Simulation summary

ordered ScAs$_{0.5}$Sb$_{0.5}$ (P4/mmm), Se at the As position, 1 in 8
functional: PBEsol
substitution energy E$_{sub}$: -1.03 eV

MgSe (P42/mnm), P substituting for Se, 1 in 16
functional: MS2
remark: doubtful: it includes the strain energy of another functional's geometry
substitution energy E$_{sub}$: 2.81 eV

Sc$_{3}$GaO (Pm$\bar{3}$m), S at the O position, 1 in 7
functional: r2SCAN
substitution energy E$_{sub}$: 4.04 eV

ordered TiTa$_{0.5}$Nb$_{0.5}$Co$_{6}$ (P4/mmm), Mn at the Ti position, 1 in 4
functional: PBEsol
substitution energy E$_{sub}$: 1.44 eV

WCr$_{4}$Ga (F$\bar{4}$3m), Cd at the Ga position, 1 in 4
functional: HSE06
substitution energy E$_{sub}$: 1.60 eV

B$_{4}$P$_{2}$AsSb (Pmm2), Ge at the B position (next to 2 P and 2 Sb), 1 in 16
functional: PBEsol
substitution energy E$_{sub}$: 2.21 eV

MgAgCl$_{3}$ (P$\bar{3}$1m), Al at the Mg position, 1 in 6
functional: HSE06
remark: doubtful: it includes the strain energy of another functional's geometry
substitution energy E$_{sub}$: 3.15 eV

CsKMgPb (Pm), Sb at the Pb position, 1 in 12
functional: PBEsol
substitution energy E$_{sub}$: -0.80 eV